Computed values

transition-state theory on r2SCAN+rVV10 gives the reaction Mo(MeCp)(CO)2(NO) → Mo(MeCp)(CO)(NO)* + CO (Mo(MeCp)(CO)2(NO) = dicarbonyl(methylcyclopentadienyl)(nitrosyl)molybdenum) at a full inhibitor layer of acetic acid (bound by AcOH + NH2* → C2H3O2* + NH3; 4.3 per nm²) on amorphous Si3N4 surface with 4.3 NH2 nm⁻² and 4.3 NH nm⁻² (1.16 nm² slab cell, gas phase at 10 Pa) (remark: not checked against measurements; an unconfirmed saddle; its edge-sharing tetrahedra may be unusually reactive; one patch of a glass that a learned potential made; the slab has a lower form; with estimated vibrations) a lg(A/s⁻¹) for the forward reaction of the adsorbed reactant, T = 250 °C of 12.4 and a log k (base 10, k in s⁻¹) for the surface reaction from the adsorbed state at 250 °C of -12.6. transition-state theory on r2SCAN+rVV10 predicts that the reaction HfCl4 → HfCl3* + Cl* at a full inhibitor layer of benzaldehyde (bound by benzaldehyde → C7H5O* + ½ H2; 2.0 per nm²), less one molecule per cell, on clean W(110) (1.48 nm² slab cell, gas phase at 10 Pa) (remark: not checked against measurements; with estimated vibrations) has a lg(A/s⁻¹) for the forward reaction of the adsorbed reactant, T = 250 °C of 13.1 and a log k (base 10, k in s⁻¹) for the surface reaction from the adsorbed state at 250 °C of 11.9. transition-state theory on r2SCAN+rVV10 gives the reaction Ru(dmpd)2 → C14H21Ru* + H* (by C-H scission; Ru(dmpd)2 = bis(2,4-dimethylpentadienyl)ruthenium) on Cu2O(100) with 5.6 bridging OH per nm² (a model of copper's native oxide) (1.43 nm² cell, gas at 10 Pa) (remark: this method missed its lab check on sticking probabilities; with estimated vibrations) a lg(A/s⁻¹) for the forward reaction of the adsorbed reactant, T = 250 °C of 13.2 and a log k (base 10, k in s⁻¹) for the surface reaction from the adsorbed state at 250 °C of 0.2. transition-state theory on r2SCAN+rVV10 gives the reaction Mo(NtBu)2(NMe2)2 → Mo(NtBu)2(NMe2)* + NMe2* (Mo(NtBu)2(NMe2)2 = bis(tert-butylimido)bis(dimethylamido)molybdenum) at a full inhibitor layer of acetylacetone (enol) (bound by Hacac → C5H7O2* + ½ H2; 3.3 per nm²) on clean Mo(110) (1.54 nm² slab cell, gas phase at 10 Pa) (remark: not checked against measurements; from a constrained structure, not a true saddle; with estimated vibrations) a lg(A/s⁻¹) for the forward reaction of the adsorbed reactant, T = 250 °C of 8.5 and a log k (base 10, k in s⁻¹) for the surface reaction from the adsorbed state at 250 °C of -42.0. transition-state theory on r2SCAN+rVV10 predicts that the reaction Hf(OtBu)4 → Hf(OtBu)3* + OtBu* (Hf(OtBu)4 = tetrakis(tert-butoxo)hafnium) at a full inhibitor layer of pyridine (bound by pyridine → C5H4N* + ½ H2; 4.7 per nm²), less one molecule per cell, on bare Cu(111) (1.48 nm² cell, gas at 10 Pa) (remark: not checked against measurements; a surface atom is drawn up, over an unknown barrier; from a constrained structure, not a true saddle; with estimated vibrations) has a lg(A/s⁻¹) for the forward reaction of the adsorbed reactant, T = 250 °C of 12.7 and a log k (base 10, k in s⁻¹) for the surface reaction from the adsorbed state at 250 °C of -21.6. transition-state theory on r2SCAN+rVV10 gives the reaction TiCl4 → TiCl3* + Cl* at a full inhibitor layer of acetylacetone (enol) (bound by Hacac → C5H7O2* + ½ H2; 3.4 per nm²) on bare TiN(100) slab (1.78 nm² slab cell, gas phase at 10 Pa) (remark: not checked against measurements; the adsorbed precursor is ionized, so this holds only at about one per cell; with estimated vibrations) a lg(A/s⁻¹) for the forward reaction of the adsorbed reactant, T = 250 °C of 11.1 and a log k (base 10, k in s⁻¹) for the surface reaction from the adsorbed state at 250 °C of -2.1. transition-state theory on r2SCAN+rVV10 gives the reaction Hhfac → hfac* + H* (by O-H scission; Hhfac = hexafluoroacetylacetone (enol)) on clean Ru(0001) (1.01 nm² slab cell, gas phase at 10 Pa) (remark: this method missed its lab check on sticking probabilities; with estimated vibrations) a lg(A/s⁻¹) for the forward reaction of the adsorbed reactant, T = 250 °C of 13.2 and a log k (base 10, k in s⁻¹) for the surface reaction from the adsorbed state at 250 °C of 6.8. transition-state theory on r2SCAN+rVV10 gives the reaction Si(nPr)Cl3 → Si(nPr)Cl2* + Cl* (Si(nPr)Cl3 = trichloro(propyl)silane) on a-Al2O3 with a surface OH coverage of 7.2 per nm² (1.11 nm² slab cell, gas phase at 10 Pa) (remark: this method missed its lab check on sticking probabilities; includes a surface proton's move; one patch of a glass that a learned potential made; the slab has a lower form; with estimated vibrations) a lg(A/s⁻¹) for the forward reaction of the adsorbed reactant, T = 250 °C of 12.5 and a log k (base 10, k in s⁻¹) for the surface reaction from the adsorbed state at 250 °C of 4.3. transition-state theory on r2SCAN+rVV10 predicts that the reaction O-[C3H9Si]* + MoO2Cl2 → O-MoO2Cl* + [C3H9Si]Cl at a full inhibitor layer of (dimethylamino)trimethylsilane (bound by SiMe3(NMe2) + H* → SiC3H9* + C2H7N; 3.4 per nm²), less one molecule per cell, on amorphous InGaZnO4 with 6.9 OH per nm² (1.16 nm² cell, gas at 10 Pa) (remark: not checked against measurements; an unconfirmed saddle; one patch of a glass that a learned potential made; other bonds change too; the slab has a lower form; with estimated vibrations) has a lg(A/s⁻¹) for the forward reaction of the adsorbed reactant, T = 400 °C of 13.2 and a log k (base 10, k in s⁻¹) for the surface reaction from the adsorbed state at 400 °C of -0.6. transition-state theory on r2SCAN+rVV10 gives the reaction O-[C6H15Si]* + MoCl5 → O-MoCl4* + [C6H15Si]Cl at a full inhibitor layer of butyl(dimethylamino)dimethylsilane (bound by SiMe2(nBu)(NMe2) + H* → SiC6H15* + C2H7N; 2.1 per nm²) on a-SiO2 with a surface OH coverage of 4.1 per nm² (1.45 nm² slab cell, gas phase at 10 Pa) (remark: not checked against measurements; an unconfirmed saddle; one patch of a glass that a learned potential made; the slab has a lower form; with estimated vibrations) a lg(A/s⁻¹) for the forward reaction of the adsorbed reactant, T = 400 °C of 12.2 and a log k (base 10, k in s⁻¹) for the surface reaction from the adsorbed state at 400 °C of -4.9. transition-state theory on r2SCAN+rVV10 predicts that the reaction O-H* + MoO2Br2 → O-MoOBr2(OH)* on a-Ta2O5 with a surface OH coverage of 4.7 per nm² (1.27 nm² slab cell, gas phase at 10 Pa) (remark: this method missed its lab check on sticking probabilities; a higher saddle may lie on the way; includes a surface proton's move; one patch of a glass that a learned potential made; other bonds change too; the slab has a lower form; with estimated vibrations) has a lg(A/s⁻¹) for the forward reaction of the adsorbed reactant, T = 250 °C of 13.5 and a log k (base 10, k in s⁻¹) for the surface reaction from the adsorbed state at 250 °C of 11.5. transition-state theory on r2SCAN+rVV10 gives the reaction O-H* + HfCp2Me2 → O-Hf(C5H5)Me2* + CpH (HfCp2Me2 = bis(cyclopentadienyl)dimethylhafnium) at a full inhibitor layer of aniline (bound by aniline + OH* → C6H6N* + H2O; 4.2 per nm²), less one molecule per cell, on a-HfO2 with a surface OH coverage of 6.7 per nm² (1.19 nm² slab cell, gas phase at 10 Pa) (remark: not checked against measurements; a surface atom is drawn up, over an unknown barrier; an unconfirmed saddle; one patch of a glass that a learned potential made; with estimated vibrations) a lg(A/s⁻¹) for the forward reaction of the adsorbed reactant, T = 250 °C of 11.3 and a log k (base 10, k in s⁻¹) for the surface reaction from the adsorbed state at 250 °C of -15.5. transition-state theory on r2SCAN+rVV10 gives the reaction Hf(NMe2)4 → Hf(NMe2)3* + NMe2* (Hf(NMe2)4 = tetrakis(dimethylamido)hafnium) at a full inhibitor layer of pyridine (bound by pyridine → C5H4N* + H*; 3.8 per nm²) on bare TiSi2 (C54) (001) (1.57 nm² slab cell, gas phase at 10 Pa) (remark: not checked against measurements; an unconfirmed saddle; the inhibitors move aside, over an unknown barrier; the slab has a lower form; with estimated vibrations) a lg(A/s⁻¹) for the forward reaction of the adsorbed reactant, T = 250 °C of 8.1 and a log k (base 10, k in s⁻¹) for the surface reaction from the adsorbed state at 250 °C of -18.1. transition-state theory on r2SCAN+rVV10 gives the reaction BuPO3H2 → O2P(OH)Bu* + H* (by O-H scission, opening one of the surface's Si-Si bonds; BuPO3H2 = butylphosphonic acid) on Si(100)-(2×1), with one H on each dimer atom (1.18 nm² cell, gas at 10 Pa) (remark: this method missed its lab check on sticking probabilities; a lower path may exist; with estimated vibrations) a lg(A/s⁻¹) for the forward reaction of the adsorbed reactant, T = 250 °C of 11.9 and a log k (base 10, k in s⁻¹) for the surface reaction from the adsorbed state at 250 °C of 2.0. transition-state theory on r2SCAN+rVV10 gives the reaction AcOH → C2H3O2* + H* (AcOH = acetic acid) on AlN(0001) with three NH2 and one NH3 per four surface Al atoms (1.00 nm² slab cell, gas phase at 10 Pa) (remark: this method missed its lab check on sticking probabilities; the polar slab has an unscreened field) a lg(A/s⁻¹) for the forward reaction of the adsorbed reactant, T = 250 °C of 12.2, a log k (base 10, k in s⁻¹) for the surface reaction from the adsorbed state at 250 °C of 12.5, a log kb (base 10, backward reaction, s⁻¹) at 250 °C of 11.2 and a log10 of the site-normalized forward reaction rate in s⁻¹ at 250 °C, treating the reaction as irreversible of 4.5. transition-state theory on r2SCAN+rVV10 predicts that the reaction O-H* + Ru(EtCp)2 → O-Ru(EtCp)* + EtCpH (Ru(EtCp)2 = bis(ethylcyclopentadienyl)ruthenium) at a full inhibitor layer of aniline (bound by aniline + OH* → C6H6N* + H2O; 3.6 per nm²), less one molecule per cell, on wurtzite CoO(0001) with 5.7 bridging OH per nm² (a model of cobalt's native oxide) (1.40 nm² cell, gas at 10 Pa) (remark: not checked against measurements; the reference layer relaxed to a lower form; with estimated vibrations) has a lg(A/s⁻¹) for the forward reaction of the adsorbed reactant, T = 250 °C of 13.3 and a log k (base 10, k in s⁻¹) for the surface reaction from the adsorbed state at 250 °C of -17.6.